Compound  Symmetry  System  Functional  Remark  Result
short-circuited metal-insulator-metal stack (metal: Pt(111), insulator: wurtzite AlN(0001))  -  8 cation planes thick, fcc Pt strained to fit the film, single domain, with 1/3 O added for each outermost cation at its top interface, polarized toward the top interface, at the interface that the polarization points toward  r²SCAN+rVV10  not checked against measurements; an electrode reconstructed; an interface reacted  maximum O–cation rumpling at the film's termination (positive for O outward) -0.82 Å
monoclinic hafnium dioxide  -  Al(Hf)-Sn(Hf), charge 0, spin 1/2, about C1 symmetry, nucleus: O with 1 Al at 1.93 Å and 2 Hf at 2.02 to 2.04 Å, 2.63 Å from the atom with the most spin  DFT-HSE06  a lower, rearranged state exists  smallest-magnitude principal value of the ¹⁷O hyperfine tensor 1.53 MHz; intermediate-magnitude principal value of the ¹⁷O hyperfine tensor 1.63 MHz; largest-magnitude principal value of the ¹⁷O hyperfine tensor -13.3 MHz; core correction A_1c to the ¹⁷O Fermi-contact hyperfine coupling 3.87 MHz
hydrolysis of the Al–P bond in the AlP cluster model AlCl2(H2O)-PH2 by H2O in aqueous solution  -  hydrolytic cleavage in neat water with 3 additional explicit waters  LC-ωPBE-D3(BJ)/SMD//B3LYP-D4  this method missed its lab check; the change with temperature is unreliable; the metal has fewer neighbors than in many solids, so may react far more easily than its film; the metal may hold too few waters; ωB97M-V's barriers on metals are below measured ones  per-bond log10 TST rate (rate in s⁻¹) in water alone at T = 80 °C 8.5; per-bond log10 TST rate (rate in s⁻¹) in water alone at T = 160 °C 8.0
monoclinic ZrO2(-111) hydroxylated to 4.5 bridged OH groups/nm²  -  surface O atom (bonded to H and Zr, and to C of the adsorbate; 0.4 Å above the adsorbate-free surface's top heavy atom) beside intact adsorbed benzaldehyde, surface concentration Γ = 0.75 nm⁻²  PBEsol ΔSCF on r²SCAN+rVV10 geometries  its lab check passed, but had no case like this; a bond of the surface opens  O 1s binding energy (referenced to the vacuum level of the adsorbate-free surface, calibrated to one measured line) 537.71 eV; O 1s CLS relative to the substrate component 2.88 eV
thermal ALD of CuAl2 on Al-terminated θ-CuAl2(001) from Cu(hfac)(vtms), then Al(CH3)3  -  doses: 10 Pa for 2 s then 100 Pa for 10 s, with 5 s purges, hfac: hexafluoroacetylacetonate, vtms: vinyltrimethylsilane, SiC5H12  a mean-field microkinetic model on r²SCAN+rVV10//rev-vdW-DF2 (worse than guessing on published processes)  this model missed its lab check; the model has no sink for the precursor's carbon, so any that stays limits growth; saturation is unsure, as dense layers rebuild the surface; the cycles deposit an excess of the co-reactant's metal, with solid C favoured; the co-reactant alone keeps depositing its own metal; not yet steady  net growth per cycle of aluminum at a deposition temperature of 400 °C 60 atoms/nm²
Al3InAs4  P-43m  Cu(i), ordered phase of the alloy  G0W0 from r²SCAN + r²SCAN relaxation energies  a lower state may be missing; less sure for a partly filled d or f shell; a charge may not be stable; not converged with the cell's size; not checked against measurements  (+/0) level relative to the valence band maximum 2.10 eV; (0/-) level relative to the valence band maximum 2.17 eV
amorphous indium-gallium oxide (2:1 In:Ga)  -  O atom (bonded to 3 In and 1 Ga; 3.24 Å from the defect) at an O vacancy (charge 0; the missing O was bonded to 2 In and 2 Ga; nearest metals In at 1.7 Å, Ga at 1.7 Å, In at 2.1 Å, Ga at 2.9 Å and Ga at 3.6 Å)  DFT-r2SCAN  not checked against measurements; a learned potential made the glass; includes a lasting rearrangement of the glass; with the core hole its sign may differ  initial-state contribution to the O 1s binding energy shift from the average over O atoms in the defect-free film 0.10 eV; initial-state contribution to the O 1s binding energy shift, referenced to the same atom with no defect present 0.16 eV
aqueous reaction H2O + C6H16OSi4 (SMILES O[Si]12C[SiH]3C[SiH](C[SiH](C3)C1)C2) → C6H18O2Si4 (SMILES C[SiH]1C[SiH]2C[SiH](C1)C[Si](O)(O)C2)  -  un-ionized molecules at 1 M in pure water, without explicit solvation  PBE0-D3(BJ)/SMD//B3LYP-D4  checked against only a few measurements  ΔG of reaction (25 °C) -53.9 kJ/mol
α-gallium(III) nitride  -  O(N)-H(i), total magnetic moment 0 μB for q = +2 and 1 μB for q = +1, metastable configuration at q = +2  HISS  one charge is never the lowest (negative U); the pair isn't bound at some charges; from an extrapolated curve; such values missed their lab check  Franck–Condon energy E_FC in final charge state +1, from the ground-state geometry of initial charge state +2 1.25 eV; mean number of phonons emitted (Huang–Rhys factor) on relaxing in charge state +1 from the charge +2 geometry 41
lone Ir atom on a substrate-free pristine 1T-PtSe2 single layer  -  at its most stable site  r²SCAN+rVV10  at its deepest site the atom has taken the place of one Pt, which it pushed off; a lower state that displaces an atom of the sheet isn't counted  magnitude of z relative to the sheet midplane 0.37 Å; Bader charge on the Ir atom 0.30 e; Hirshfeld spin moment of Ir 0.26 μB
A-type lanthanum(III) oxide  -  Ge(La)-V(La), charge -2, atom: O with 1 Ge at 1.76 Å and 3 La at 2.53 to 3.06 Å, 1.8 Å from the defect  HSE06 ΔSCF on r²SCAN geometries  such values missed their lab check  O 1s binding energy shift with respect to the corresponding site in the pristine bulk 0.85 eV; O 1s XPS chemical shift vs. the mean of all oxygen sites in the defect-free crystal 0.98 eV
fluorinated α-Al2O3(0001) with surface densities of 5.1 nm⁻² terminal F and 5.1 nm⁻² bridging F  -  etch step *AlF2 + HCl(g) → *AlF2-Cl + H (on 1 O) (HCl splitting its H-Cl bond), 1.37 nm² surface cell  r²SCAN+rVV10  not checked against measurements  activation energy from the adsorbed state 0.70 eV; TS energy relative to isolated reactants 0.23 eV; back-reaction barrier 0.58 eV; overall activation energy (maximum energy increase from any state to any subsequent state) 0.70 eV
amorphous HfO2 on amorphous InGaZnO4  -  O atom (bonded to 1 H at 1.00 Å and 2 Ga at 1.89 to 1.95 Å; bonded to the added H; 3.3 Å into the amorphous InGaZnO4 from the interface) at interstitial H (charge +1; 4.0 Å into the amorphous InGaZnO4 from the interface) in a stack  HSE06 ΔSCF  atoms' shifts narrowly missed their lab check; one small model of the interface  change in the same atom's O 1s binding energy on introducing the defect 1.99 eV
delafossite platinum cobalt oxide  -  -  r²SCAN + Boltzmann transport  this method missed its lab check  EMFP at 295 K, ∥ a (ρλ product / phonon-limited resistivity) 62.8 nm; electron mean free path λ along c at 295 K, from the ρλ product and the phonon-limited resistivity 65.5 nm; current-weighted electron MFP along a at 295 K 63.8 nm; current-weighted electron mean free path along the c axis at 295 K 63.2 nm
NbSi2  P6222  dissolved Au, rich limits set by the pure elements or spontaneous vacancies, ignoring other compounds  DFT-r2SCAN  this method missed its lab check  equilibrium activation energy for diffusion by the Si vacancy mechanism, relative to its most stable site (Nb-rich limit) 2.29 eV; equilibrium activation energy Q for diffusion via Si vacancies in the Si-rich limit, measured from its lowest-energy site 3.09 eV
the reaction CNH2* → NH2* + C* on Al/Ru-terminated RuAl(110)  -  -  optB88-vdW//rev-vdW-DF2  the same calculation in rev-vdW-DF2 missed its lab check  E_TS − E_IS, with the adsorbed reactant as initial state 1.19 eV